Simulation summary

trigonal Zr4Sb2AsP (#164), V_Sb[0] defect, 32 atoms per supercell, pure elements as reference by DFT-LDA (remark: doubtful: it includes the strain energy of another functional's geometry) → defect formation energy 3.8 eV
cubic RhNiAuIn (#216), V_Au[0] defect, 32 atoms per supercell, pure elements as reference by HSE (remark: doubtful: it includes the strain energy of another functional's geometry) → defect formation energy 1.6 eV
monoclinic Cd8S5Te3 (#8), V_S[0] defect (site 2 of 5), 32 atoms per supercell, pure elements as reference by r²SCAN → defect formation energy 3.1 eV
Ba2GaTe4 (P21/m), neutral H interstitial, 28-atom cell, from the pure elements by PET-OMAD-S (machine-learned potential) → defect formation energy 0.5 eV
Y8Bi3SbTe4 (R-3m), neutral B interstitial, 32-atom cell, from the pure elements by r²SCAN → defect formation energy 2.5 eV
trigonal Ag2Cu (#164), V_Cu[0] defect (12-fold site), 36-atom host supercell, Cu-rich regime by r²SCAN+SOC (remark: doubtful: it includes the strain energy of another functional's geometry) → defect formation energy 0.8 eV
rhombohedral Mg2Ga (#155), V_Mg[0] defect (next to 6 Ga and 6 Mg), 24-atom host supercell, Ga-rich regime by HSE (remark: doubtful: it includes the strain energy of another functional's geometry) → defect formation energy 0.3 eV
trigonal Ti5TaAl2C4 (#164), V_C[0] defect (next to 6 Ti), 48 atoms per supercell, pure elements as reference by SevenNet-l3i5 (machine-learned potential) → defect formation energy 2.0 eV
monoclinic CdZn3S4 (#8), V_S[0] defect (site 3 of 4), 32 atoms per supercell, pure elements as reference by GGA-PBEsol → defect formation energy 3.9 eV
monoclinic Pd2Au3Cu (#12), Au_Cu[0] defect, 36 atoms per supercell, pure elements as reference by r²SCAN → defect formation energy 0.2 eV
Ca2Pt3CuAl4 (P-4m2), neutral Al-on-Pt antisite (4-fold site), 30-atom cell, from the pure elements by HSE (remark: doubtful: it includes the strain energy of another functional's geometry) → defect formation energy 2.1 eV
tetragonal HfMoSi4 (#123), V_Si[0] defect (9-fold site), 24 atoms per supercell, pure elements as reference by DFT-LDA (remark: doubtful: it includes the strain energy of another functional's geometry) → defect formation energy 2.5 eV
orthorhombic Ba2VN3 (#63), Vac_Ba[0] defect, 36 atoms per supercell, pure elements as reference by PET-OMat-S (machine-learned potential) → defect formation energy 4.0 eV
orthorhombic YPtSi (#62), Pt_Si[0] defect, 24 atoms per supercell, pure elements as reference by GGA-PBEsol → defect formation energy 0.6 eV
tetragonal Ti2NbPd (#123), V_Nb[0] defect, 32 atoms per supercell, pure elements as reference by r²SCAN → defect formation energy 2.7 eV
Pd7GaAs2 (I4/mmm), neutral Pd interstitial, 30-atom cell, from the pure elements by GGA-PBEsol (remark: doubtful: a reported test of magnetic order or of stability may not show what is said of it) → defect formation energy 0.1 eV
ZrTiIr2Co2Zn2 (P-4m2), neutral Ti-on-Ir antisite, 32-atom cell, from the pure elements by GGA-PBEsol → defect formation energy 2.0 eV
tetragonal InGa2AlSb4 (#111), Al_i[0] defect, 32 atoms per supercell, pure elements as reference by HSE (remark: doubtful: it includes the strain energy of another functional's geometry) → defect formation energy 2.6 eV
Hf3Zr2S6Se4 (P3m1), neutral S vacancy (site 2 of 6), 45-atom cell, from the pure elements by MACE-MPA-0+D3(BJ) (machine-learned potential) → defect formation energy 3.1 eV
rhombohedral Hf2ZrFe9 (#166), V_Hf[0] defect, 36 atoms per supercell, pure elements as reference by r²SCAN (remark: doubtful: it includes the strain energy of another functional's geometry) → defect formation energy 4.0 eV
orthorhombic In7AlSb8 (#38), V_Sb[0] defect (site 4 of 4), 32 atoms per supercell, pure elements as reference by GGA-PBEsol → defect formation energy 2.6 eV
cubic Ba2TiTaO6 (#225), V_Ti[0] defect, 40 atoms per supercell, pure elements as reference by rev-vdW-DF2 (remark: doubtful: it includes the strain energy of another functional's geometry) → defect formation energy 5.3 eV
Zr2NbMoS8 (Imm2), neutral S vacancy (site 4 of 4), 24-atom cell, from the pure elements by HSE (remark: doubtful: it includes the strain energy of another functional's geometry) → defect formation energy 2.7 eV
Ru2RhPt (P4mm), neutral Pt-on-Rh antisite, 32-atom cell, from the pure elements by vdW-DF-cx (remark: doubtful: it includes the strain energy of another functional's geometry) → defect formation energy -0.2 eV